Crystal  Symmetry  Functional  Result
Cu$_2$GaTe$_2$S  Cc, monoclinic  r²SCAN  quadrupole coupling size (S) 9.78 MHz; highest NQR line (S) 4.91 MHz
Ba2In2Sn3  C2/m  r²SCAN  quadrupole coupling size (In) 123 MHz; highest NQR line (In) 20.3 MHz
HfTa2Si2  P4/mbm  r²SCAN  quadrupole coupling size (Ta) 371 MHz; highest NQR line (Ta) 72.1 MHz; field gradient Vzz (Si) -1.35 ×10²¹ V/m²; field gradient's asymmetry (Si) 1
Y2GaSb  Cmcm  r²SCAN+rVV10  quadrupole coupling size (Sb) 22.8 MHz; highest NQR line (Sb) 6.75 MHz
Sc$_2$Zn$_2$Sn  P4/mbm, tetragonal  r²SCAN  quadrupole coupling size (Zn) 17.9 MHz; highest NQR line (Zn) 4.80 MHz; field gradient Vzz (Sn) -4.36 ×10²¹ V/m²; field gradient's asymmetry (Sn) 0.00
La$_2$InGa$_2$  Cmmm, orthorhombic  r²SCAN  quadrupole coupling size (In) 98.1 MHz; highest NQR line (In) 16.3 MHz; field gradient Vzz (Ga) 4.42 ×10²¹ V/m²; field gradient's asymmetry (Ga) 0.86; quadrupole coupling size (Ga) 18.3 MHz; highest NQR line (Ga) 10.2 MHz
Sc$_2$ZrPt$_3$  Cmmm, orthorhombic  r²SCAN  quadrupole coupling size (Zr) 4.80 MHz; highest NQR line (Zr) 1.28 MHz
La$_2$Ru$_4$IrB$_4$  Fmmm, orthorhombic  r²SCAN  quadrupole coupling size (B) 0.864 MHz; highest NQR line (B) 0.439 MHz
C14H8Cl4N2OS  P-1  r²SCAN+rVV10  quadrupole coupling size (S) 34.1 MHz; highest NQR line (S) 18.7 MHz
RbGdSe$_2$  R$\bar{3}$m, rhombohedral  r²SCAN+rVV10  quadrupole coupling size (Gd) 99.0 MHz; highest NQR line (Gd) 49.5 MHz; field gradient Vzz (Se) -0.028 ×10²¹ V/m²; field gradient's asymmetry (Se) 0.81
Sr$_3$V$_2$O$_3$S$_4$  P6$_3$, hexagonal  r²SCAN  quadrupole coupling size (O) 1.22 MHz; highest NQR line (O) 0.342 MHz
Rb$_3$LaSc$_2$Se$_6$  C2/m, monoclinic  r²SCAN+rVV10  quadrupole coupling size (Sc) 1.66 MHz; highest NQR line (Sc) 0.352 MHz
Cs2Zn(SO4)2·6H2O  P21/c  r²SCAN  quadrupole coupling size (Zn) 8.42 MHz; highest NQR line (Zn) 2.35 MHz; field gradient Vzz (S) -0.64 ×10²¹ V/m²; field gradient's asymmetry (S) 0.88; quadrupole coupling size (S) 1.07 MHz; highest NQR line (S) 0.601 MHz
LiIn$_2$NpCl$_6$  C2/m, monoclinic  r²SCAN+U  quadrupole coupling size (In) 20.6 MHz; highest NQR line (In) 3.40 MHz
wurtzite-stannite Cu2HgGeS4  Pmn21  r²SCAN  quadrupole coupling size (Ge) 2.66 MHz; highest NQR line (Ge) 0.443 MHz
NbNi$_6$Al  P4/mmm, tetragonal  r²SCAN  quadrupole coupling size (Al) 0.188 MHz; highest NQR line (Al) 0.057 MHz
Au6Ge2Bi  C2/m  r²SCAN  quadrupole coupling size (Bi) 154 MHz; highest NQR line (Bi) 25.6 MHz
CsK$_2$IBr$_4$  C2/c, monoclinic  r²SCAN+rVV10  quadrupole coupling size (I) 2943 MHz; highest NQR line (I) 883 MHz
La$_4$ZrSn$_3$  I4/mcm, tetragonal  r²SCAN  quadrupole coupling size (Zr) 10.7 MHz; highest NQR line (Zr) 3.20 MHz
Pd$_3$Zn$_3$Al$_2$  P$\bar{6}$2m, hexagonal  r²SCAN  quadrupole coupling size (Zn) 15.7 MHz; highest NQR line (Zn) 4.54 MHz; field gradient Vzz (Al) 0.19 ×10²¹ V/m²; field gradient's asymmetry (Al) 0.00; quadrupole coupling size (Al) 0.678 MHz; highest NQR line (Al) 0.204 MHz
Pb$_4$Zr$_2$Sb$_2$O$_{13}$  Imm2, orthorhombic  r²SCAN  quadrupole coupling size (Sb) 103 MHz; highest NQR line (Sb) 30.7 MHz
ordered Y$_2$Mg$_{0.5}$Zn$_{0.5}$Al  R$\bar{3}$m, rhombohedral  r²SCAN  quadrupole coupling size (Zn) 2.49 MHz; highest NQR line (Zn) 0.746 MHz; field gradient Vzz (Al) 0.10 ×10²¹ V/m²; field gradient's asymmetry (Al) 0.00; quadrupole coupling size (Al) 0.338 MHz; highest NQR line (Al) 0.101 MHz
C$_{12}$H$_{10}$BrCuN$_6$  P$\bar{1}$, triclinic  r²SCAN+rVV10  quadrupole coupling size (Br) 78.7 MHz; highest NQR line (Br) 43.5 MHz
Ca$_2$Cu(PO$_4$)$_2$  C2/m, monoclinic  r²SCAN+U  quadrupole coupling size (Cu) 46.4 MHz; highest NQR line (Cu) 23.3 MHz; field gradient Vzz (P) -2.50 ×10²¹ V/m²; field gradient's asymmetry (P) 0.83